La4BiAsSe2 (P2/m) | r²SCAN+rVV10 | La 5d electron count per atom (filled states) 2.0 | La 4f electron count per atom (filled states) 0.2 | occupied La 4f band centre relative to EF -2.11 eV | Bi 6s electron count per atom (filled states) 1.5 | occupied Bi 6s band centre relative to EF -10.84 eV | Bi 6p electron count per atom (filled states) 3.6
La₂Zr₃Ge₄ (No. 14) | r²SCAN | La 5d electron count per atom (filled states) 2.3 | occupied La 5d band centre relative to EF -2.14 eV | La 4f electron count per atom (filled states) 0.2 | occupied La 4f band centre relative to EF -1.52 eV | Zr 4d electron count per atom (filled states) 3.0 | occupied Zr 4d band centre relative to EF -1.68 eV
Sc2AgAl (P4/mmm) | r²SCAN | Sc 3d electron count per atom (filled states) 1.9 | occupied Sc 3d band centre relative to EF -1.73 eV | Ag 4d electron count per atom (filled states) 9.7 | occupied Ag 4d band centre relative to EF -5.36 eV | Al 3p electron count per atom (filled states) 2.6 | occupied Al 3p band centre relative to EF -2.40 eV
Sr₂MnReO₆ double perovskite | r²SCAN+U | Mn 3d electron count per atom (filled states) 5.2 | occupied Mn 3d band centre relative to EF -3.29 eV | Re 5d electron count per atom (filled states) 4.1 | occupied Re 5d band centre relative to EF -6.25 eV | O 2p electron count per atom (filled states) 5.1 | occupied O 2p band centre relative to EF -4.61 eV
Ta5Nb3 (P4/mmm) | r²SCAN | Ta 5d electron count per atom (filled states) 4.0 | occupied Ta 5d band centre relative to EF -1.67 eV | Nb 4d electron count per atom (filled states) 4.3 | occupied Nb 4d band centre relative to EF -1.69 eV
SrCeAg₂F₈ (No. 47) | r²SCAN | Ag 4d electron count per atom (filled states) 9.9 | Ag 4d-band center vs. VBM (occupied states) -0.70 eV | Ce 5d electron count per atom (filled states) 1.1 | Ce 5d-band center vs. VBM (occupied states) -5.19 eV | Ce 4f electron count per atom (filled states) 0.8 | Ce 4f-band center vs. VBM (occupied states) -3.33 eV
Ba₃Mn₂RuO₉ (No. 160) | r²SCAN+U | O 2p electron count per atom (filled states) 5.0 | O 2p-band center vs. VBM (occupied states) -3.93 eV
C8H6Br2O (P212121) | r²SCAN+rVV10 | C 2p electron count per atom (filled states) 2.7 | C 2p-band center vs. VBM (occupied states) -4.41 eV | H 1s electron count per atom (filled states) 0.7 | H 1s-band center vs. VBM (occupied states) -5.29 eV | O 2p electron count per atom (filled states) 4.6 | O 2p-band center vs. VBM (occupied states) -3.00 eV
Cu₂RhF₆ (No. 58) | r²SCAN+U | Cu 3d electron count per atom (filled states) 9.5 | occupied Cu 3d band centre relative to EF -2.95 eV | Rh 4d electron count per atom (filled states) 7.1 | occupied Rh 4d band centre relative to EF -3.13 eV | F 2p electron count per atom (filled states) 5.6 | occupied F 2p band centre relative to EF -6.10 eV
PdIn2Ga3 (P63/mmc) | r²SCAN | Pd 4d electron count per atom (filled states) 9.3 | occupied Pd 4d band centre relative to EF -3.35 eV | In 5s electron count per atom (filled states) 1.3 | occupied In 5s band centre relative to EF -4.09 eV | In 5p electron count per atom (filled states) 1.6 | occupied In 5p band centre relative to EF -4.32 eV
La2NiSn3 (Pmm2) | r²SCAN | La 5d electron count per atom (filled states) 2.1 | occupied La 5d band centre relative to EF -2.13 eV | La 4f electron count per atom (filled states) 0.2 | occupied La 4f band centre relative to EF -1.50 eV | Ni 3d electron count per atom (filled states) 9.0 | occupied Ni 3d band centre relative to EF -1.65 eV
Ba₃EuIr₂O₉ (No. 15) | r²SCAN | Ba 5p electron count per atom (filled states) 5.9 | occupied Ba 5p band centre relative to EF -12.26 eV | Eu 5d electron count per atom (filled states) 1.3 | occupied Eu 5d band centre relative to EF -3.63 eV | Eu 4f electron count per atom (filled states) 6.3 | occupied Eu 4f band centre relative to EF -1.01 eV